Calculated properties

crystal	space group	system	functional	result
Rh5Cu	C2/m	(100) surface, 11.9 Å film	GGA-PBEsol	surface energy 2.84 J/m2
Ba2AuO4	I4/mmm	(001) surface, 12.9 Å film	HSE06 hybrid DFT	calculated E_gap 0.00 eV
tetragonal BaMg6Al2	#123	-	BLYP	density of states within about 0.4 eV of the Fermi energy 0.441 states/eV per atom
orthorhombic ordered Ba0.5Ca0.5Pb2	#62	-	HSE06 hybrid DFT	density of states within about 0.4 eV of the Fermi energy 0.410 states/eV per atom
monoclinic YLuH2O2S2	#6	-	SevenNet-l3i5 (machine-learned potential)	heat of formation -2.04 eV/atom
(100)-oriented tetragonal Ti2In5 surface	#127	film 5.0 angstroms in thickness	DFT-LDA	E_vac − E_F 3.89 eV
tetragonal ordered GaAs0.8Sb0.2	#119	neutral missing Ga atom (v_Ga) (site 3 of 3), 30-atom supercell	r2SCAN meta-GGA	average displacement of first-nearest-neighbor atoms away from the defect site -0.317 Å; maximum host-atom displacement 0.482 Å
monoclinic AlTe	#12	atomically thin sheet, 1L	PET-OMat-S+D3(BJ) (machine-learned potential)	energy of cleavage 0.26 J/m2